Simulation summary

HSE predicts that Li3Lu3Se5S (space group Cm) has an average nearest-neighbor distance around S (CN = 6) of 2.742 Å and an average nearest-neighbor distance around Se (CN = 6) of 2.802 Å.

HSE gives SrSnSeS (space group Cm) an average nearest-neighbor distance around S (CN = 6) of 3.039 Å and an average nearest-neighbor distance around Se (CN = 6) of 3.079 Å.

r²SCAN gives CdSn5S6 (space group C2/m) an average nearest-neighbor distance around S (CN = 6) of 2.896 Å.

HSE gives Pb8SeS5Te2 (space group Fmm2) an average nearest-neighbor distance around S (CN = 6) of 3.075 Å.

HSE gives Sr6S5Se (space group C2/m) an average nearest-neighbor distance around S (CN = 6) of 3.030 Å.

HSE gives BaSr2TeS2 (space group Cc) an average nearest-neighbor distance around S (CN = 6) of 3.152 Å and an average nearest-neighbor distance around Te (CN = 6) of 3.306 Å.

r²SCAN gives CaMgLa4Se5S (space group Pm) an average nearest-neighbor distance around S (CN = 6) of 2.937 Å and an average nearest-neighbor distance around Se (CN = 6) of 2.990 Å.